Calculated properties

| Crystal | Case | Method | Remark | Result |
|---|---|---|---|---|
| bare MgO(100) | ordered monolayer of the amine C8H19N (R-NH2 → RNH2*, R = octyl) | r²SCAN+rVV10 on rev-vdW-DF2 geometries | this kind of calculation missed its lab check | surface coverage that minimizes the energy per molecule (out of 3.25, 3.79 and 4.55) 4.55 molecules/nm² |
| bare GaN(10-10) | ordered monolayer of the thiol C11H24OS (R-SH → RS* + H*, R = 11-hydroxyundecyl, H* on a surface anion) | BEEF-vdW on rev-vdW-DF2 geometries | this kind of calculation missed its lab check | surface coverage that minimizes the energy per molecule (out of 2.43, 3.04 and 4.06) 3.04 molecules/nm² |
| pristine (111) facet of Ir | ordered monolayer of the phosphonic acid C8H19O3P (R-PO(OH)2 → RPO3* + H2, R = octyl) | rev-vdW-DF2 | this kind of calculation missed its lab check | surface coverage that minimizes the energy per molecule (out of 3.93, 4.49 and 5.24) 4.49 molecules/nm² |